Within r2SCAN, Sc2TiPd9 (P4/mmm) is found to have a stiffness matrix element C11 of 230 GPa, a stiffness matrix element C12 of 146 GPa, a stiffness matrix element C13 of 137 GPa, a stiffness matrix element C33 of 234 GPa, a stiffness matrix element C44 of 98.1 GPa and a stiffness matrix element C66 of 100 GPa.
Ag2Cr2PS6 (C2/m) was studied in r²SCAN shifted to the HSE06 gap, where its refractive index extrapolated to infinite wavelength equals 3.17, its high-frequency dielectric constant equals 10.0, its refractive index at 589 nm equals 3.52, its long-wavelength Δn equals 0.343, its birefringence at a wavelength of 589 nm equals 0.758 and its threshold energy for direct absorption of 1 per micrometer equals 1.16 eV.